Crystal	Case	Method	Remark	Result
H-transfer step from adsorbed HN(CH₃)₂ to the Rh(111) surface, HN(CH₃)₂* → N(CH₃)₂* + H*	-	rev-vdW-DF2	not checked against measurements	energy of reaction with all species adsorbed separately 0.12 eV
α-cristobalite SiO₂(101) with a single-silanol density of 4.9 × 10^14 cm⁻²	etch step (*O)2SiF2 + HCl(g) + H2O(g) → (*O)SiClF2 + *OH + H2O(g) (HCl breaking the Si-O back bond, with H2O as the proton's relay; once the site has reacted with 1 HF), surface area of 1.63 nm² per cell	RPBE//r2SCAN+rVV10	not checked against measurements	reaction energy from the separated reactants to the separated products 0.71 eV; lowest reaction energy found among the sites, separated reactants to separated products 0.25 eV; energy of reaction from the isolated reactants to the adsorbed products, without desorption 0.37 eV
reaction W(Cp)* + H* → W* + CpH* on W(110)	-	r2SCAN+rVV10//rev-vdW-DF2	this method puts whole depositions too far uphill	energy of reaction with all species adsorbed separately 0.66 eV
CH₃C(CH₂)CH₂* decomposition to tmm* and H* over Cu(111)	tmm: trimethylenemethane	r2SCAN+rVV10//rev-vdW-DF2	not checked against measurements	energy of reaction with all species adsorbed separately 0.23 eV
amorphous Ta₃N₅ network	reaction Ta-N + HF → Ta-F + H-N of one molecule with one Ta-N bond, one bond chosen as representative, 1.91 Å long, coordination 5 N at the attacked Ta and 3 Ta at the leaving N, angles to the bond at that N 118° and 127°	r2SCAN on r2SCAN+rVV10 geometries	the same calculation in r2SCAN+rVV10 missed its lab check on reaction energies; a learned potential made the glass; other bonds change too; the search is unsure in glasses with a metal; the molecule splits at another bond first; the attacked bond doesn't fully break	energy of the product minus that of the free molecule plus the empty glass -0.03 eV
reaction RuO(Cp)* → Ru(Cp)* + O* on Ru(10-11)	-	r2SCAN+rVV10//rev-vdW-DF2	this method puts whole depositions too far uphill	energy of reaction with all species adsorbed separately -0.53 eV
MoOCl₃* decomposition to MoOCl₂* + Cl* over Mo/N-terminated β-Mo₂N(001)	-	RPBE//rev-vdW-DF2	this method puts whole depositions too far uphill	energy of reaction with all species adsorbed separately 0.19 eV
reaction Ir(Cp)* + O* → Ir(cyclo[CCHCHCHCH])* + OH* on Ir(111)	-	rev-vdW-DF2	this method puts whole depositions too far uphill	energy of reaction with all species adsorbed separately 0.88 eV
surface step CH₃N(CH)CH₂* + O* → CH₃N(C)CH₂* + OH* on the (110) face of molybdenum	-	optB88-vdW//rev-vdW-DF2	not checked against measurements	energy of reaction with all species adsorbed separately 0.77 eV
the reaction cyclo[CH2CH2CH2CH2CH2]* → cyclo[CH2CH2CH2CH2CH]* + H* on Al/Ni-terminated NiAl(110)	-	optB88-vdW//rev-vdW-DF2	not checked against measurements	energy of reaction with all species adsorbed separately 0.71 eV
reaction CN* → C* + N* on Si-terminated ZrSi2(021) (axes c < a < b)	-	r2SCAN+rVV10//rev-vdW-DF2	not checked against measurements	energy of reaction with all species adsorbed separately -0.94 eV
acac_ad + HCOOH_ad → Hacac_ad + HCOO_ad on the (111) surface of Ni	Hacac: acetylacetone (enol), acac: acetylacetonate	r2SCAN+rVV10//rev-vdW-DF2	not checked against measurements	energy of reaction with all species adsorbed separately -0.29 eV
the reaction CH3CHCH2* → CH3CHCH* + H* on N-terminated ε-TaN(10-11)	-	r2SCAN+rVV10//rev-vdW-DF2	not checked against measurements	energy of reaction with all species adsorbed separately -0.62 eV
hydroxylated wz-ZnO(0001) with 5.6 bridging OH per nm²	reaction O-H* + SiH2Cl2 → O-SiH2Cl* + HCl (first ligand exchange), A = 1.08 nm² per surface cell	r2SCAN+rVV10	not checked against measurements; the polar slab has an unscreened field	overall reaction energy at the best site found, separated reactants to separated products -0.76 eV
bare TiN(100)	reaction [C6H6N]* + MoOF4 → F* + [C6H6N]MoOF3* at a full inhibitor layer of aniline (bound by aniline → C6H6N* + ½ H2; 4.5 per nm²), 1.78 nm² cell	r2SCAN+rVV10	not checked against measurements; in the adsorbed product the ligand only bridges to the surface; other bonds change too	adsorbed-product state energy with respect to the isolated reactants -2.56 eV
dimer-reconstructed Si(100)-(2×1) surface with each dimer atom capped by one F	etch step (*Si)GeF3 + F(g) → *Si• + GeF4(g) (F• breaking the last Ge-Si back bond, from the Ge side; once the site has reacted with 2 F2; Ge in place of the reacting Si atom), surface area of 1.18 nm² per cell	RPBE//r2SCAN+rVV10	not checked against measurements; its electronic state is in doubt	energy of reaction from the isolated reactants to the adsorbed products, without desorption -3.42 eV; desorption energy of the volatile product -0.31 eV
amorphous TiO₂ with 4.1 OH per 100 Å² of surface	reaction O-H* + HfCl4 → O-HfCl3* + HCl at a full inhibitor layer of butylphosphonic acid (bound by BuPO3H2 + OH* → PC4H10O3* + H2O; 3.4 per nm²), less one molecule per cell,, A = 1.46 nm² per cell	ωB97M-V//r2SCAN+rVV10	not checked against measurements; one patch of a glass that a learned potential made; the reference layer relaxed to a lower form	reaction energy from the separated reactants to the separated products 1.22 eV
the reaction SiH4* → SiH3* + H* on Co/Si-terminated CoSi(100)	-	rev-vdW-DF2	not checked against measurements	energy of reaction with all species adsorbed separately -0.36 eV
elementary step Al(Me-AMD)Cl* → AlCl* + Me-AMD* over the Al–Ir-terminated (110) surface of IrAl	Me-amd: N,N'-dimethylacetamidinate	r2SCAN+rVV10//rev-vdW-DF2	this method puts whole depositions too far uphill	energy of reaction with all species adsorbed separately 0.14 eV
AlH(CH₃)Cl(ads) → Al(CH₃)Cl(ads) + H(ads) on Al₃Sc(111) with mixed Al/Sc termination	-	r2SCAN+rVV10//rev-vdW-DF2	this method puts whole depositions too far uphill	energy of reaction with all species adsorbed separately -0.44 eV
reaction Ru(Cp)* + H* → Ru* + CpH* on Al-terminated RuAl(100)	-	RPBE//rev-vdW-DF2	this method puts whole depositions too far uphill	energy of reaction with all species adsorbed separately 1.49 eV
reaction RhCp(CO)2* + H* → Rh(CO)2* + CpH* on Al/Rh-terminated RhAl(110)	-	r2SCAN+rVV10//rev-vdW-DF2	this method puts whole depositions too far uphill	energy of reaction with all species adsorbed separately -0.45 eV
transfer of one I atom from adsorbed cyclo[CH(SiI₂)CHCHCHCH] to the surface, giving cyclo[CH(SiI)CHCHCHCH]*, on the silicon-terminated (10-12) facet of NbSi₂	-	rev-vdW-DF2	not checked against measurements; a bond is so stretched that an adsorbate may be little more than its pieces	energy of reaction with all species adsorbed separately -0.22 eV
a-Si₃N₄ with an areal density of 4.3 per nm² for NH₂ and 4.3 per nm² for NH	reaction N-H* + MoO2Cl2 → N-MoO2Cl* + HCl at a full inhibitor layer of 1,2,4-triazole (bound by triazole + NH2* → C2H2N3* + NH3; 3.4 per nm²), A = 1.16 nm² per cell	optB88-vdW//r2SCAN+rVV10	not checked against measurements; its edge-sharing tetrahedra may be unusually reactive; one patch of a glass that a learned potential made; other bonds change too; the slab has a lower form	adsorbed-product state energy with respect to the isolated reactants -0.17 eV; reaction energy from the separated reactants to the separated products 0.65 eV